rearranged form of bare monoclinic HfO2(001), then modified (O replaced by 2 Cl: 2.8 per nm²), recoil ejection of HfCl2 from the surface, kick along the outward normal to the group HfCl2 as a whole with ligands that it shared with its neighbours, which has 3 Hf-O and 2 Cl-Hf bonds to the surface and whose Hf lies 2.27 Å below the highest atom, 1.06 nm² cell at 0 K by r²SCAN molecular dynamics (remark: not checked against measurements; may be off, as the trajectory didn't conserve energy well; a weaker kick sends it skimming sideways, and might free it in the end; the threshold for a recoil of one of its atoms alone could be quite different) => threshold recoil energy (at which the Hf leaves as HfCl2O) 11.2 eV
H/Si₀.₅Ge₀.₅(100)-(2×1) at a coverage of 1 H per dimer atom, recoil ejection of H from the surface, recoil of the topmost H atom (1 H-Ge bond to the surface) at 50° to the outward normal, random open azimuth, 1.22 nm² supercell at 0 K by r²SCAN molecular dynamics (remark: not checked against measurements; a weaker kick sends it skimming sideways, and might free it in the end) => threshold recoil energy 3.94 eV, ratio of the threshold recoil energy to the frozen-atom removal energy 1.24
fluorinated α-Al₂O₃ (0001) with terminal and bridging F coverages of 5.1 and 5.1 nm⁻², recoil ejection of AlF from the surface, outward normal recoil on the AlF moiety as a whole, bridging ligands shared with neighbours included, surface coordination 5 Al-O/2 F-Al, Al 3.24 Å down from the highest atom, 1.37 nm² surface cell, 0 K by r²SCAN molecular dynamics (remark: not checked against measurements; it probably has to squeeze past another atom; the threshold for a recoil of one of its atoms alone could be quite different) => threshold recoil energy (at which the Al leaves as AlF2) 32.6 eV
H-covered Si(111) (one H on each first-layer Si) after incorporating 5.2 HCl units per nm² of surface, recoil ejection of SiHCl2 from the surface, whole SiHCl₂ group kicked along the outward surface normal, 1 Si–Si bond to the surface, group's Si atom 2.82 Å below the topmost atom, 1.15 nm² cell, 0 K by r²SCAN molecular dynamics (remark: this method missed its lab check on differences between elements' cohesive energies; may be off, as the trajectory didn't conserve energy well; the threshold for a recoil of one of its atoms alone could be quite different) => threshold recoil energy 4.82 eV, ratio of the threshold recoil energy to the frozen-atom removal energy 1.64